Formula	System	Theory	Remark	Stretching force constant between Na and Ga (the 3 nearest Ga among the neighbors of Na and of its starting site) [eV/Å²]	Stretching force constant between Na and Sb (the 3 nearest Sb among the neighbors of Na and of its starting site) [eV/Å²]	Stretching force constant between Na and Sb (the 4th to 6th nearest Sb among the neighbors of Na and of its starting site) [eV/Å²]	Stretching force constant between Na and Sb (the 7th nearest Sb among the neighbors of Na and of its starting site) [eV/Å²]
cubic gallium antimonide	$\mathrm{Na_{Ga}}$, charge -2, Na relaxed off the site, like an interstitial beside a vacancy	GGA-PBEsol	from a small supercell, whose images affect the defect strongly; the host's gap nearly or wholly closes in this functional	1.5	2.4	0.9	0.1